initially clean Ge(100)-p(2×2) with buckled dimers after adsorption of 7.8 F atoms per nm², removal of one surface atom as GeF4(g), simulation cell with a 1.28 nm² cross-section parallel to the surface / r2SCAN+rVV10 (remark: not checked against measurements; a rebuilt layer, which a real surface needn't reach; an upper bound) / E$_{removal}$ (easiest site found, any ligands from the surface) 3.25 eV
cobalt aluminide (Pm$\bar{3}$m), freestanding 0.8 nm (110) film, slab of 4 atomic layers, ordered O adlayer (8.9 atoms/nm²) on the top surface, 300 K, transport along [1$\bar{1}$0] / RPBE on rescaled PBEsol geometries (remark: not checked against measurements) / ballistic Landauer conductance per unit width at μ − E$_F$ = -0.2 eV 4.15 G₀/nm / ballistic Landauer conductance per unit width at μ − E$_F$ = -0.1 eV 4.08 G₀/nm / ballistic Landauer conductance per unit width at μ − E$_F$ = +0.1 eV 3.22 G₀/nm / ballistic Landauer conductance per unit width at μ − E$_F$ = +0.2 eV 3.25 G₀/nm
surface reaction Al(N(CH$_3$)$_2$)2(acac)(ads) → Al(N(CH$_3$)$_2$)(acac)(ads) + N(CH$_3$)$_2$(ads) on Al/Ni-terminated NiAl(110), acac: acetylacetonate / optB88-vdW//rev-vdW-DF2 (remark: the same calculation in rev-vdW-DF2 missed its lab check) / E$_a$ from the adsorbed reactant 0.31 eV / transition-state energy relative to the gas-phase reactant -1.92 eV
amorphous Ta2O5 with 4.7 OH per nm², reaction O-H* + Hf(NMe2)4 → O-Hf(NMe2)3* + HNMe2 (Hf(NMe2)4 = tetrakis(dimethylamido)hafnium), 1.27 nm² cell, gas at 10 Pa / transition-state theory on r2SCAN+rVV10 (remark: this method missed its lab check on sticking probabilities; an upper limit; no saddle was found; one patch of a glass that a learned potential made; the slab has a lower form; with estimated vibrations) / log10(net TOF / s⁻¹) at 150 °C, without competing reactions 4.1 / log10(net TOF / s⁻¹) at 250 °C, without competing reactions 4.1 / log10(net TOF / s⁻¹) at 350 °C, without competing reactions 4.0 / log10(net TOF / s⁻¹) at 450 °C, without competing reactions 4.0
W_3 on low-temperature (α) cristobalite SiO$_2$(101), 4.9 Cl·nm⁻² / r2SCAN+rVV10 (remark: this method missed its lab check; reactions weren't searched for, so a lower one may exist) / energy of the surface-bond-breaking configuration relative to the lowest-energy intact configuration -3.32 eV
wurtzite GaN containing 16.7 at.% scandium relative to total cations, film orientation (0001), +3% biaxial strain, Ga$_{40}$Sc$_8$N$_{48}$ simulation cell, one quasi-random structure / r2SCAN+rVV10 (remark: not checked against measurements) / thickness-mode electromechanical coupling coefficient kt² 11.4 %
the gas-phase reaction Si(NEtMe)4 → Si(NHMe)(NEtMe)3 + C2H4 / PBE0-D3(BJ) (remark: not checked against measurements) / reaction enthalpy ΔH$_r$ at T = 298 K 94.7 kJ/mol / ΔrS(298 K, 1 bar) 175 J/(mol K)
free-standing (101) slab of polar orthorhombic (Pca21) ZrO$_2$ with 8 cation layers, P along c, adsorption of 1 NH$_2$⁻ on the P+ surface and 1 H⁺ on the P− surface per 37 Å² / r2SCAN+rVV10 (remark: not checked against measurements) / cation interlayer relaxation Δd_7,8 vs. bulk (counted from the P+ surface) -10.5 %
O vacancy close to the interface of polar 4H-SiC surfaces with nitrided SiO$_2$, C-face 4H-SiC(000$\bar{1}$) with nitrided SiO$_2$, site bonded to 2 Si in the amorphous SiO$_2$, 2.3 Å from interface 2 / HISS (remark: one site in one model; a metastable level in HSE06; not converged with the cell's size; the same calculation in HSE06 missed its lab check) / trap energy E$_T$ − E$_V$ for the +2/+1 transition, with E$_V$ of 4H-SiC 1.73 eV
CH$_3$OH* on Ir(111) / rev-vdW-DF2 (remark: this method missed its lab check) / surface binding energy of the adsorbate, E$_b$ (negative if bound) -0.71 eV / formation energy E$_f$ with respect to gaseous CH$_4$, H$_2$O and H$_2$ 0.47 eV
NF$_3$ adsorbed on hydroxylated rutile SnO$_2$(110), with 4.7 terminal OH and 4.7 bridging OH per nm², intact molecule, surface coverage 0.78 nm^-2 / HSE06-D3//r2SCAN+rVV10 (remark: not checked against measurements; depends on the slab's thickness) / adsorption energy, negative when adsorption is favourable -0.17 eV
the gas-phase dissociative ionization e⁻ + BHEt2 → BHEt⁺ + C2H5 + 2 e⁻ / r2SCAN-D4//ωB97X-D3(BJ) (remark: not checked against measurements) / E$_{th}$ (thermochemical, 0 K) 10.93 eV
gas-phase dissociative ionization e⁻ + NbO(OMe)2 → NbO(OMe) + OCH3⁺ (rearranged) + 2 e⁻ / r2SCAN-D4//ωB97X-D3(BJ) (remark: not checked against measurements) / E$_{th}$ (thermochemical, 0 K) 12.16 eV
bare Si(100), with buckled dimers (p(2×2)), reaction PH2(tBu) → PH2* + tBu* (PH2(tBu) = (tert-butyl)phosphine), 1.18 nm² cell, gas at 10 Pa / transition-state theory on rev-vdW-DF2//r2SCAN+rVV10 (remark: this method missed its lab check on sticking probabilities; a higher saddle may lie on the way; a lower path may exist; with estimated vibrations) / log10(net TOF / s⁻¹) at 150 °C, without competing reactions -3.9 / log10(net TOF / s⁻¹) at 250 °C, without competing reactions -0.7 / log10(net TOF / s⁻¹) at 350 °C, without competing reactions 0.5 / log10(net TOF / s⁻¹) at 450 °C, without competing reactions 0.5
single gas-phase pair of neutral K and Ba atoms, lowest-energy state found, with respect to the isolated atoms / scalar-relativistic CCSD(T) (remark: not checked against measurements) / interaction energy ΔE$_{int}$ at 1.5 Å 37.01 eV / interaction energy ΔE$_{int}$ at 1.6 Å 27.33 eV / interaction energy ΔE$_{int}$ at 1.8 Å 15.29 eV / interaction energy ΔE$_{int}$ at 2 Å 8.774 eV / interaction energy ΔE$_{int}$ at 2.2 Å 5.170 eV / interaction energy ΔE$_{int}$ at 2.4 Å 3.230 eV
gaseous SnH2(CO)⁻, doublet, anion of: carbonyldihydridotin / ωB97X-D3(BJ) / tin–hydrogen distance (centre to ligand) 1.781 Å / Sn–C separation 2.404 Å / smallest angle subtended at tin by its carbon and hydrogen neighbours 90 ° / widest C–Sn–H angle 92 ° / H–Sn–H valence angle 93 °